DFT results

4H-SiC in P63mc, Zn interstitial defect, 4H structure, charge state +2, electron-phonon scattering not included, defect density 1e20 cm^-3 / r2SCAN + T-matrix and Boltzmann transport (remark: this method missed its lab check on dopants that give free carriers; the defect's scattering is probably a little low) / average phonon-defect scattering rate at 2 THz 0.59 ns⁻¹ / average phonon-defect scattering rate at 3 THz 4.5 ns⁻¹ / average phonon-defect scattering rate at 4 THz 34 ns⁻¹ / average phonon-defect scattering rate at 6 THz 270 ns⁻¹ / average phonon-defect scattering rate at 8 THz 92 ns⁻¹ / average phonon-defect scattering rate at 12 THz 130 ns⁻¹
monoclinic Ga2O3, P-on-O substitution, three-coordinate oxygen site (two Ga_tet neighbors), defect charge +1, P relaxed off-center, electron–phonon scattering not included, 1 × 10²⁰ defects per cm³ / r2SCAN + T-matrix and Boltzmann transport (remark: this method missed its lab check on dopants that give free carriers; the defect's scattering is probably a little low; the longest shear waves are probably too slow) / average phonon-defect scattering rate at 1 THz 0.31 ns⁻¹
InP, H-on-P substitution, off-centre H configuration, q = +2, n_def = 1 × 10^20 cm^-3, phonon–electron scattering omitted / r2SCAN + T-matrix and Boltzmann transport (remark: this method missed its lab check on dopants that give free carriers; the defect's scattering is probably a little low) / average phonon-defect scattering rate at 0.5 THz 0.35 ns⁻¹ / average phonon-defect scattering rate at 1 THz 12 ns⁻¹ / average phonon-defect scattering rate at 1.5 THz 120 ns⁻¹ / average phonon-defect scattering rate at 2 THz 74 ns⁻¹ / average phonon-defect scattering rate at 3 THz 82 ns⁻¹
BN in F-43m, Sb-on-B substitution, neutral point defects, number density 1·10²⁰ cm⁻³ / PBEsol (partly with r2SCAN force constants) + T-matrix and Boltzmann transport (remark: the same calculation in r2SCAN missed its lab check; from a small supercell, whose images affect the defect strongly) / average phonon-defect scattering rate at 3 THz 4.3 ns⁻¹ / average phonon-defect scattering rate at 4 THz 30 ns⁻¹ / average phonon-defect scattering rate at 6 THz 680 ns⁻¹ / average phonon-defect scattering rate at 8 THz 130 ns⁻¹ / average phonon-defect scattering rate at 12 THz 230 ns⁻¹ / average phonon-defect scattering rate at 16 THz 180 ns⁻¹
zinc-blende AlAs in F-43m, Sb on Al's site, neutral, 1e20 defects/cm³ / PBEsol (partly with r2SCAN force constants) + T-matrix and Boltzmann transport (remark: the same calculation in r2SCAN missed its lab check; from a small supercell, whose images affect the defect strongly) / average phonon-defect scattering rate at 0.5 THz 0.35 ns⁻¹ / average phonon-defect scattering rate at 1 THz 18 ns⁻¹ / average phonon-defect scattering rate at 1.5 THz 160 ns⁻¹ / average phonon-defect scattering rate at 2 THz 110 ns⁻¹ / average phonon-defect scattering rate at 3 THz 65 ns⁻¹ / average phonon-defect scattering rate at 4 THz 52 ns⁻¹